| compound | space group | functional | remark | result |
|---|---|---|---|---|
| Be2SnSiAs4 | I-4 | HSE06 hybrid DFT | without LO-TO splitting | highest optical phonon frequency at Γ 561 cm⁻¹ |
| NiCuAl2 | I-4m2 | DFT (PBEsol) | - | incompressibility 150 GPa |
| YCuAl₂ intermetallic | Cmcm | SevenNet-l3i5 (machine-learned potential) | doubtful: it relaxed to a cell whose proportions differ from the given one's by over 8% | shear modulus (VRH average) 24.08 GPa; VRH Young's modulus 66.16 GPa; Voigt-Reuss-Hill Poisson ratio ν_VRH 0.374; polycrystalline longitudinal sound velocity 5.066 km/s; transverse acoustic velocity v_T in polycrystalline form 2.275 km/s; Θ_D (elastic) 289.3 K |
| TaNi₂Al intermetallic | P4/mmm | r2SCAN+rVV10 | - | density of electronic states g(E) within roughly 0.2 eV on either side of the Fermi level 0.674 states/eV per atom |